First-principles data

A sheet of SiBiTe3 (P-31m) (2 layers thick) was studied in r²SCAN+D3(BJ), where its EA equals 3.85 eV.
a Cd2Cu2Ba2S5(100) slab (C2/m) (t_film = 6.6 Å) was studied in r²SCAN, where its EA equals 2.04 eV.
a Bi2Zn2Ca(10-11) slab (P-3m1) (t_film = 10.4 Å) was studied in HSE06, where its EA equals 3.45 eV.
a CoLaPoO6(11-20) slab (P312) (t_film = 10.4 Å) was studied in HISS, where its EA equals 5.32 eV.
a SrH4N2(110) slab (I41/amd) (t_film = 9.6 Å) was studied in optB88-vdW, where its EA equals 2.20 eV.
The (100) surface of BiGaO3 (Pnma) (8.4 Å film) was studied in SCAN+rVV10, where its EA equals 3.19 eV.
an InNa5O4(010) slab (Pmmn) (t_film = 11.4 Å) was studied in r²SCAN+D4, where its EA equals 1.91 eV.
Within HSE06, the (101) surface of SrGaAlS4 (P4/nbm) (9.2 Å film) is found to have an EA of 3.13 eV.
an Al3InP2Sb2(11-20) slab (P3m1) (t_film = 4.2 Å) was studied in HSE06, where its EA equals 3.49 eV.
Within PBEsol, a sheet of InAuTe2 is found to have an EA of 3.94 eV.
a SnHfO4(001) slab (P2/c) (t_film = 10.5 Å) was studied in PBEsol, where its EA equals 4.45 eV.
Within LDA, a Sn2Si5(001) slab (C2/m) (9.2 Å thick hydrogen-passivated film) is found to have an EA of 4.16 eV.
Within r²SCAN, a (100) film of SrBa2S3 (film thickness ~11 Å, {110}-oriented with respect to the parent cubic axes, Pb in place of the outermost Ba) is found to have an EA of 3.46 eV.
Within SCAN, an ordered MgS0.5Se0.5(010) slab (Pmmn) (t_film = 10.6 Å) is found to have an EA of 2.66 eV.
a TlLiKSb(11-20) slab (R3m) (t_film = 9.4 Å) was studied in PBEsol, where its EA equals 3.09 eV.
Within PBEsol, an ordered PbSe0.5Te0.5(100) slab (I41/amd) (t_film = 9.4 Å) is found to have an EA of 3.87 eV.
a cadmium monoxide(110) slab (Pm-3n) (t_film = 8.8 Å) was studied in LDA, where its EA equals 5.16 eV.
A sheet of AsP3 (Cm) (2 layers thick) was studied in HSE06+D3(BJ) (remark: doubtful), where its EA equals 4.47 eV.
A (100) film of CsAgBr2 (about 10 Å thick) was studied in r²SCAN, where its EA equals 2.77 eV.
Within PBEsol, a Na3Ba3PBi2(10-10) slab (P-62m) (t_film = 7.2 Å) is found to have an EA of 2.92 eV.
Within HSE06, a ZnHgBe2Se4(010) slab (Cm) (t_film = 5.8 Å) is found to have an EA of 3.62 eV.
Within r²SCAN+SOC, a NbAlCN(11-20) slab (P3m1) (t_film = 6.4 Å) is found to have an EA of 3.56 eV.
a barium tellurate(001) slab (P21/c) (t_film = 6.8 Å) was studied in LAK, where its EA equals 2.25 eV.
a MgK2H4(001) slab (I4/mmm) (t_film = 20.1 Å) was studied in PBEsol+D3, where its EA equals 0.70 eV.